DFT results

According to RPBE, Fe at the Σ3 symmetric tilt boundary with (112) boundary plane and [1-10] tilt axis in fcc Cu (A = 0.63 nm² per solute) (remark: the same calculation in r2SCAN missed its lab check) has an E_seg at the most favorable segregation site, relative to a substitutional site in bulk Cu (negative if bound) of 0.00 eV.